First-principles data

FePd6 (space group C2/m), (20-3) surface | r²SCAN | E_vac − E_F 4.84 eV
lithium tantalum oxide (Li2TaO3) (space group Immm), (0 0 1) surface plane | r²SCAN | E_vac − E_F 2.30 eV